Simulation summary

formula  system  theory  perpendicular kinetic energy E$_⊥$ of TiCl at 10.25 fs [eV]  perpendicular kinetic energy E$_⊥$ of TiCl at 21.51 fs [eV]  perpendicular kinetic energy E$_⊥$ of TiCl at 33.32 fs [eV]  perpendicular kinetic energy E$_⊥$ of TiCl at 46.19 fs [eV]  perpendicular kinetic energy E$_⊥$ of TiCl at 60.48 fs [eV]  perpendicular kinetic energy E$_⊥$ of TiCl at 74.55 fs [eV]
initially bare TiN(100), then modified (added Cl: 8.4 per nm²)  recoil ejection of TiCl from the surface, kick along the outward normal to the group TiCl as a whole, which has 5 Ti-N bonds to the surface and whose Ti lies 2.21 Å below the highest atom, 0.71 nm² cell at 0 K, one trajectory after a recoil of 10.87 eV  r2SCAN molecular dynamics  10.16  8.66  7.07  6.08  5.67  5.38